DFT results

[DFT-PBEsol] Ga4SiGeTe2 [I-4] (remark: doubtful): ε(0) = 18
[MS1] GaNbO4 [P2_12_12, No. 18]: direction-averaged hole mass mh (harmonic mean) = 1.881 m0
[DD-r²SCANH] Ca2BaTe3 [P-3m1]: calculated smallest valence-to-conduction band gap at the same k-point = 3.413 eV
[DFT-r2SCAN] LiTiRhPb [F-43m], +1% uniaxial strain along [001], other dimensions held: E_strain = 0.815 meV atom⁻¹, σ_uniaxial (tensile > 0) = 1.611 GPa
[WC] GaZn2 [P-3m1, No. 164]: calculated bandgap energy = 0.0 eV
[vdW-DF3-opt1] MgCd3S2Se2 [R3m], at 3 GPa: mean atomic volume = 25 A^3/atom
[RS-DDH] HfPtS4 [C2/m]: calculated bandgap energy = 1.3 eV
[r²SCAN+SOC] SnPbGe4 [Imm2]: electronic density of states near the Fermi level (within about 0.2 eV) = 0.122 states/eV per atom
[DFT-HSE06] Ga2Li2Se3Te [C2, No. 5], +2% biaxial strain in the (010) plane, other dimensions held: calculated smallest valence-to-conduction band gap at the same k-point = 2.814 eV
[G0W0+BSE] CaCdBr2 [R-3m]: binding energy Eb of the lowest-energy direct exciton = 0.636 eV, RI at 589 nm (incl. excitons) = 2.162
[HSE03] B2 AlCo, +3% biaxial strain in the (111) plane: mean atomic volume = 12 A^3/atom
[DFT-HSE06] Al2GaLu2N5 [R-3m, No. 166]: mean atomic volume = 11 A^3/atom